DFT results

| Formula | System | Theory | Remark | Core-level N 1s binding-energy shift (relative to N bonded to H, C and N in gaseous benzotriazole) [eV] | Final-state (screening) part of the N 1s shift (relative to N bonded to H, C and N in gaseous benzotriazole) [eV] |
|---|---|---|---|---|---|
| dried amorphous SiO2, with strained, exposed Si and 1.4 free OH per nm² | N atom (bonded to H, N and C) of intact adsorbed benzotriazole, coverage 0.69 per nm² | r2SCAN ΔSCF on r2SCAN+rVV10 geometries | not checked against measurements; one small patch, and a learned potential made the glass; the surface is metastable, as it has a lower form; less sure, as electrons probably drifted into a level that the hole pulls down | 1.80 | -0.73 |